Ru_Se in free-standing monolayer 2H-MoSe₂ / r²SCAN+rVV10 / most stable charge with Fermi level in mid gap 0.00 e